DFT results

RPBE//r2SCAN+rVV10 predicts that the etch step SF6(g) → 3 F (each on 1 Al) + SF3 (near the surface, with no covalent bond to it), where the SF3 is held as a cation (SF6 breaking its S-F bond) on bare (0001) face of alpha-phase Al2O3 (1.37 nm² cell) (remark: not checked against measurements; a spin crossing wasn't calculated; the saddle may be that of another motion) has a barrier height measured from the adsorbed state of 0.18 eV, a transition-state energy relative to the separated reactants of 0.35 eV, an activation energy of the reverse reaction of 3.14 eV and an overall activation energy, taken as the largest climb from any state to a later one of 0.35 eV.

r2SCAN+rVV10 predicts that the reaction Si-N + HBr → Si-Br + H-N of one molecule with one Si-N bond in silicon-rich hydrogenated amorphous silicon nitride (SiN:H) with 13% H (modelled as Si52N56H16) (at the bond with the lowest transition state found) (remark: barely checked against measurements; the glass is a bond-switching model; probably about 0.2 eV too low, to judge by coupled cluster on molecules; the molecule may have easier ways to react; the attacked bond doesn't fully break) has an E_act with respect to the molecule's most favorable state next to the bond of 0.06 eV.

HSE06-D3(BJ)//r2SCAN+rVV10 predicts that the etch step (*Ge)2Ge(OH)2 + H2O(g) + H2O(g) → (*Ge)Ge(OH)3 + *GeH + H2O(g) (H2O breaking the Ge-Ge back bond, with a second H2O as the proton's relay; once the site has reacted with 1 H2O) on Ge(111), with one H on each top Ge atom (1.25 nm² cell) (remark: r2SCAN+rVV10 missed its lab check on barriers) has a barrier height ΔE‡ above the adsorbed pre-reaction complex of 2.06 eV, a transition-state energy relative to the separated reactants of 1.10 eV and a backward barrier from the surface-bound products of 1.10 eV.

HSE06-D3(BJ)//r2SCAN+rVV10 predicts that the reaction C2H5* + H* → C2H6(g) (recombinative desorption) at two bonded surface atoms (Al-C2H5 and N-H) on otherwise pristine AlN(11-20) surface (1.07 nm² cell) (remark: r2SCAN+rVV10 missed its lab check on barriers) has an E_a of 1.61 eV.

r2SCAN+rVV10 gives the etch step (*Si)Si(OH)3 + H2O(g) + NH3(g) → *SiH + NH3(g) + Si(OH)4(g) (H2O breaking the last Si-Si back bond, with NH3 as the proton's relay; once the site has reacted with 2 H2O) on Si(110), with one H on each top Si atom (1.25 nm² cell) (remark: this method missed its lab check on barriers; a higher saddle may lie on the way; the saddle covers only a later part of the step) an activation energy E_a referenced to the path's starting point of 0.81 eV and a transition-state energy relative to the separated reactants of -1.07 eV.

HSE06-D3(BJ)//r2SCAN+rVV10 gives the etch step (*O)3SiCl + HCl(g) + H2O(g) → (*O)2SiCl2 + *OH + H2O(g) (HCl breaking the Si-O back bond, with H2O as the proton's relay) on low-cristobalite SiO2(101) carrying 4.9 single silanol (≡Si–OH) sites per nm² (1.63 nm² cell) (remark: r2SCAN+rVV10 missed its lab check on barriers; a higher saddle may lie on the way; a lower path may exist; a proton is already shared or passed in the adsorbed state) a barrier height ΔE‡ above the adsorbed pre-reaction complex of 2.25 eV.

rev-vdW-DF2//r2SCAN+rVV10 predicts that the reaction Ga(CH3)3(g) → Ga(CH3)2* + CH3* (dissociative adsorption; Ga(CH3)2 goes to the N atom and CH3 to the In atom) at two bonded surface atoms (bare In and bare N) on clean InN(11-20) surface (1.40 nm² cell) (remark: r2SCAN+rVV10 missed its lab check on barriers; a barrierless path may exist) has a ΔE‡ (from the adsorbed state) of 0.15 eV, a transition-state energy relative to the separated reactants of -1.36 eV and an activation energy of the reverse reaction of 0.50 eV.

HSE06-D3(BJ)//r2SCAN+rVV10 gives the reaction OH* + H2S → SH* + H2O (surface group's replacement) on wurtzite ZnO(0001) with a bridging hydroxyl coverage of 5.6 OH/nm² (1.08 nm² cell) (remark: not checked against measurements; a barrierless path may exist; a higher saddle may lie on the way; the polar slab has an unscreened field; the product isn't quite the equation's; the saddle covers only a later part of the step) an energy barrier measured from the start of the path of 0.40 eV and a transition-state energy relative to the separated reactants of -1.55 eV.

rev-vdW-DF2//r2SCAN+rVV10 predicts that the reaction OH* + NH3 → NH2* + H2O (surface group's replacement) on amorphous InGaZnO4 with 6.9 OH per nm² (1.16 nm² cell) (remark: not checked against measurements; a higher saddle may lie on the way; one patch of a glass that a learned potential made; the barrier may be largely the molecule's release from another site) has an intrinsic activation energy (adsorbed state to transition state) of 0.77 eV, a transition-state energy relative to the separated reactants of -0.16 eV, a backward activation energy from the adsorbed product complex of 0.54 eV and an overall activation energy (maximum energy increase from any state to any later state, including desorption) of 1.20 eV.

r2SCAN+rVV10 predicts that the etch step *W + *I → WI(g) (the W is an adatom, and takes I from the terrace) on W(110) bearing 0.9 terrace I per nm² (1.13 nm² cell) (remark: not checked against measurements; a higher saddle may lie on the way; the saddle may be that of another motion) has an E_a of 0.69 eV and an activation energy of the reverse reaction, measured from an intermediate of 0.18 eV.

rev-vdW-DF2//r2SCAN+rVV10 gives the reaction H2O(g) → OH* + H* (dissociative adsorption; OH goes to the In atom and H to the P atom) at two top atoms that face each other across a trough (bare In and bare P) on clean InP(110) surface (1.47 nm² cell) (remark: r2SCAN+rVV10 missed its lab check on barriers) an intrinsic activation energy (adsorbed state to transition state) of 0.80 eV, a transition-state energy relative to the separated reactants of -0.05 eV and an activation barrier for the reverse reaction of 0.13 eV.

RPBE//r2SCAN+rVV10 predicts that the reaction AsH2C(CH3)3(g) → AsHC(CH3)3* + H* (dissociative adsorption; AsHC(CH3)3 goes to the Ga atom and H to the As atom) at two top atoms that face each other across a trough (bare Ga and bare As) on clean GaAs(110) surface (1.35 nm² cell) (remark: r2SCAN+rVV10 missed its lab check on barriers) has a ΔE‡ (from the adsorbed state) of 0.57 eV, a transition-state energy relative to the separated reactants of 0.50 eV and an activation energy of the reverse reaction of 0.12 eV.

HSE06-D3(BJ)//r2SCAN+rVV10 predicts that the reaction NH2* + H2O2 → OOH* + NH3 (surface group's replacement) on (0001) face of β-Si3N4 bearing 6.0 NH2 and 6.0 NH per 100 Å² (1.50 nm² cell) (remark: not checked against measurements; a higher saddle may lie on the way; the saddle covers only part of the step) has an intrinsic activation energy (adsorbed state to transition state) of 1.68 eV, a transition-state energy relative to the separated reactants of 1.04 eV and a backward activation energy from the adsorbed product complex of 1.63 eV.

HSE06-D3(BJ)//r2SCAN+rVV10 gives the etch step HF(g) → F (on 1 Zr) + H (on 1 O) (HF splitting its H-F bond, starting over Zr and O) on hydroxylated monoclinic ZrO2(-111), with 2.3 terminal OH, 2.3 bridging OH and 2.3 H2O per nm² (1.33 nm² cell) (remark: not checked against measurements) a barrier height ΔE‡ above the adsorbed pre-reaction complex of 0.05 eV, a transition-state energy relative to the separated reactants of -0.72 eV and a reverse barrier height of 0.86 eV.

RPBE//r2SCAN+rVV10 predicts that the ligand transfer O* + TiF4 → O-TiF3* + F*, which hands F to a top Ga atom (originally bonded to 3 O) on bare (010) face of beta-phase Ga2O3 (1.37 nm² cell) (remark: not checked against measurements; a higher saddle may lie on the way; the saddle may be that of another motion; the surface is metastable, as it has a lower form) has a barrier height measured from the adsorbed state of 0.00 eV, a transition-state energy relative to the separated reactants of -1.32 eV and an activation energy of the reverse reaction of 0.17 eV.

HSE06-D3(BJ)//r2SCAN+rVV10 gives the etch step (*Si)SiCl3 + *Ge-Cl → *Si-*Ge + SiCl4(g), where the two that stay were already bonded before the step (SiCl4 leaving, with a neighbour's Cl; once the site has reacted with 2 Cl2) on Si0.5Ge0.5(100)-(2×1), with one Cl on each dimer atom (at the Si that starts bonded to Cl at 2.05, Cl at 2.05, Cl at 2.06 and Si at 2.46 Å, whose 2.46 Å bond breaks, 1.22 nm² cell) (remark: r2SCAN+rVV10 missed its lab check on barriers; includes the strain of a crowded layer; one random arrangement of the alloy) an E_a of 0.71 eV.

PBE0-D3(BJ) on r2SCAN+rVV10 geometries predicts that the reaction Ti-O + H2S → Ti-SH + H-O of one molecule with one Ti-O bond in amorphous phase of TiO2 (at one 2.17 Å bond picked as typical, with the attacked Ti bonded to 6 O, and the leaving O to 3 Ti at angles of 102° and 112° to the bond) (remark: barely checked against measurements; a learned potential made the glass; other bonds change too; probably about 0.2 eV too low, to judge by coupled cluster on molecules; the search is unsure in glasses with a metal; next to no barrier is left with zero-point energy; the attacked bond doesn't fully break) has an E_act with respect to the molecule's most favorable state next to the bond of 0.18 eV.

RPBE//r2SCAN+rVV10 predicts that the reaction H* + H* → H2(g) (recombinative desorption) at two neighbouring top atoms (Ga-H and Ga-H) on Al0.5Ga0.5N(0001) under H coverage (H on three top atoms in four, 1.02 nm² cell) (remark: r2SCAN+rVV10 missed its lab check on barriers; one random arrangement of the alloy) has an E_a of 2.31 eV and a backward activation energy from the adsorbed product complex of 0.44 eV.

PBE0-D3(BJ) on r2SCAN+rVV10 geometries predicts that the reaction Si-O + CH3OH → Si-OCH3 + H-O of one molecule with one Si-O bond in Si28B6P4O75 glass (a borophosphosilicate with Si, B and P in the atomic proportions 14:3:2) (at one 1.66 Å bond picked for a low transition state, with the attacked Si bonded to 4 O, and the leaving O to 1 P and 1 Si at an angle of 123° to the bond) (remark: barely checked against measurements; the glass is a bond-switching model; other bonds change too; probably about 0.2 eV too low, to judge by coupled cluster on molecules; a higher saddle may lie on the way) has an E_act with respect to the molecule's most favorable state next to the bond of 0.65 eV.

PBE0-D3(BJ) on r2SCAN+rVV10 geometries predicts that the reaction Al-O + H2O → Al-OH + H-O of one molecule with one Al-O bond in amorphous phase of LaAlO3 (at one 1.73 Å bond picked as typical, with the attacked Al bonded to 4 O, and the leaving O to 2 Al and 2 La at angles of 84°, 118° and 131° to the bond) (remark: barely checked against measurements; a learned potential made the glass; other bonds change too; probably about 0.2 eV too low, to judge by coupled cluster on molecules; the search is unsure in glasses with a metal; includes the molecule's move from another atom, where it may react more easily; the attacked bond doesn't fully break) has an E_act with respect to the molecule's most favorable state next to the bond of 1.46 eV.

RPBE//r2SCAN+rVV10 predicts that the reaction I* + H* → HI(g) (recombinative desorption) at neighbouring atoms of two dimers in one row (Ge-I and Sn-H) on otherwise H-covered Ge(001)-2×1 (2.56 nm² cell) (remark: r2SCAN+rVV10 missed its lab check on barriers; no saddle was found) has an E_a of 1.47 eV.

ωB97M-V//r2SCAN+rVV10 gives the ligand transfer F* + B(NMe2)3 → NMe2* + BF(NMe2)2, which hands NMe2 to a top La atom (originally bonded to 9 F) on LaF3(0001) slab (1.33 nm² cell) (remark: r2SCAN+rVV10 missed its lab check on barriers; a higher saddle may lie on the way; a lower path may exist; other bonds change too) a barrier height measured from the adsorbed state of 1.76 eV, a transition-state energy relative to the separated reactants of 0.88 eV, a backward barrier from the adsorbed product state of 0.17 eV and an overall energy barrier, desorption included (largest energy rise from any state to any later state) of 2.07 eV.

r2SCAN+rVV10 gives the reaction N2H4 → NH2* + NH2* (dissociative adsorption) on adsorbate-free Pd(111) (1.05 nm² cell) (remark: this method missed its lab check on barriers; r2SCAN+rVV10's magnetism here may be an artefact) a ΔE‡ (from the adsorbed state) of 0.94 eV, a transition-state energy relative to the separated reactants of -0.37 eV and an activation energy of the reverse reaction of 1.75 eV.

r2SCAN+rVV10 gives the reaction NH2N(CH3)2(g) → NH2* + N(CH3)2* (dissociative adsorption; NH2 goes to the Ga rest atom and N(CH3)2 to the Ga adatom) at an adatom and the nearest rest atom (bare Ga and bare Ga) on clean GaN(0001)-2×2 with Ga adatoms (1.05 nm² cell) (remark: this method missed its lab check on barriers) a ΔE‡ (from the adsorbed state) of 0.85 eV, a transition-state energy relative to the separated reactants of -0.78 eV and an activation energy of the reverse reaction of 2.80 eV.

r2SCAN+rVV10 predicts that the reaction Cl* + H* → HCl(g) (recombinative desorption) at the two atoms of one dimer (Si-Cl and Si-H) on otherwise H-covered 3C-SiC(001)-2×1 (1.52 nm² cell) (remark: this method missed its lab check on barriers; no saddle was found) has an E_a of 3.99 eV.

RPBE//r2SCAN+rVV10 gives the reaction O-H* + AlMe3 → O-AlMe2* + CH4 (first ligand exchange) on hydroxylated (110) face of rutile SnO2 with 4.7 terminal OH and 4.7 bridging OH per nm² (1.29 nm² cell) (remark: r2SCAN+rVV10 missed its lab check on barriers; other bonds change too; sensitive to the slab's thickness) a ΔE‡ (from the adsorbed state) of 0.12 eV, a transition-state energy relative to the separated reactants of 0.15 eV, a backward barrier from the adsorbed products of 2.07 eV and an overall activation energy, largest rise from any state to a later one, with desorption included of 0.15 eV.

ωB97M-V//r2SCAN+rVV10 gives the ligand transfer F* + SiCl2(CH3)2 → Cl* + SiFCl(CH3)2, which hands Cl to a top Hf atom (originally bonded to 6 F) on amorphous-phase HfOF2 (1.39 nm² cell) (remark: r2SCAN+rVV10 missed its lab check on barriers; one site of one small amorphous model; the barrier may be largely the molecule's release from another site) a barrier height measured from the adsorbed state of 0.99 eV, a transition-state energy relative to the separated reactants of 0.09 eV and a backward barrier from the adsorbed product state of 0.88 eV.

rev-vdW-DF2//r2SCAN+rVV10 gives the reaction Sn (adatom) + Si (top layer) → Sn (top layer) + Si (adatom) (an adatom's exchange into the top layer) on clean Si0.5Ge0.5(001)-(2×1) surface, pseudomorphically strained to Si (−2.0% strain) (2.36 nm² cell) (remark: not checked against measurements; a structure isn't fully relaxed; one random arrangement of the alloy) an E_a of 1.51 eV and an activation energy of the reverse reaction of 0.84 eV.

ωB97M-V//r2SCAN+rVV10 predicts that the reaction CH3* + H* → CH4(g) (recombinative desorption) at two bonded surface atoms (In-CH3 and N-H) on otherwise clean GaN(10-10) (1.32 nm² cell) (remark: r2SCAN+rVV10 missed its lab check on barriers) has an E_a of 2.89 eV and a backward barrier from the adsorbed products of 1.14 eV.

rev-vdW-DF2//r2SCAN+rVV10 predicts that the etch step CF3I(g) → CF3 (on 2 Mg and 1 O) + I (on 2 Mg), with the surface's Mg-O parted (CF3I breaking its C-I bond) on uncovered MgO (100) crystal face (1.41 nm² cell) (remark: not checked against measurements; a lower path may exist) has a barrier height ΔE‡ above the adsorbed pre-reaction complex of 2.02 eV, a transition-state energy relative to the separated reactants of 1.68 eV, a reverse barrier height of 2.95 eV and an effective barrier (largest energy rise from an earlier to a later state along the pathway) of 2.02 eV.

RPBE//r2SCAN+rVV10 predicts that the ligand transfer F* + AlH(CH3)2 → H* + AlF(CH3)2, which hands H to a top Al atom (originally bonded to 5 F) on amorphous-phase AlF3 (1.39 nm² cell) (remark: r2SCAN+rVV10 missed its lab check on barriers; a higher saddle may lie on the way; one site of one small amorphous model; the barrier may be largely the molecule's release from another site) has a barrier height measured from the adsorbed state of 0.74 eV, a transition-state energy relative to the separated reactants of -0.29 eV and a backward barrier from the adsorbed product state of 0.51 eV.

ωB97M-V//r2SCAN+rVV10 gives the reaction SiH4(g) → SiH3* + H* (dissociative adsorption; SiH3 goes to the Sb atom and H to the In atom) at two bonded surface atoms (bare In and bare Sb) on clean InSb(110) surface (1.80 nm² cell) (remark: r2SCAN+rVV10 missed its lab check on barriers) a ΔE‡ (from the adsorbed state) of 1.57 eV, a transition-state energy relative to the separated reactants of 1.22 eV, an activation energy of the reverse reaction of 0.49 eV and an overall reaction barrier, maximum energy rise from any state to a subsequent state of 1.57 eV.